Simulation summary

crystal  space group  case  functional  surface energy [J/m2]
hexagonal Gd2O2S  P-3m1  (10-11) surface, 5.9 Å film  PBEsol+SOC  1.6
(110) NiCo4 surface  I4/m, No. 87  3.9 Å thick layer  PET-OMat-S (machine-learned potential)  2.7
(001) InAg2 surface  I41/amd, No. 141  12.6 Å thick layer  DFT (r2SCAN)  0.7
(100) PtGeS surface  Pca21, No. 29  5.9 Å thick layer  DFT (r2SCAN)  0.7